1. a-InGaZnO4, Ga atom (bonded to 4 O; 3.79 Å from the defect) at an O vacancy holding one H (charge -1; as H on metal; the missing O was bonded to 3 In and 1 Zn; nearest metals Zn at 1.5 Å, Zn at 1.7 Å, Zn at 1.8 Å, Zn at 2.4 Å and Zn at 3.2 Å): HSE06 on r2SCAN geometries (remark: such values missed their lab check; a learned potential made the glass; metals trap two of the electrons, and in HSE06 such forms are almost never as stable as charge +1; includes a lasting rearrangement of the glass) ⁷¹Ga NMR quadrupolar coupling parameter C_Q 11.2 MHz
2. a-In–Ga–Zn–O with cation ratio In:Ga:Zn = 1:3:2, Ga atom (with a share of the trapped electrons; neighbours O at 1.85, 1.89 and 1.92 Å; nearest metal Ga at 2.51 Å; 1.54 Å from the defect) at an O vacancy (charge 0; the missing O was bonded to 1 In and 2 Ga; nearest metals Ga at 1.5 Å, Ga at 1.6 Å, In at 2.7 Å, Zn at 3.3 Å and In at 3.5 Å): HSE06 on r2SCAN geometries (remark: such values missed their lab check; a learned potential made the glass) ⁷¹Ga NMR quadrupolar coupling parameter C_Q 23.9 MHz, electric field gradient asymmetry parameter 0.78